Compound & Symmetry & Theory & Colour CIELAB (L*) & Colour CIELAB (a*) & Colour CIELAB (b*) & Colour CIELAB (C*) \\
\hline
CaGa$_{2}$Ge$_{2}$ & P$\bar{3}$m1 & DFT (r2SCAN) & 76 & 3 & -6 & 7 \\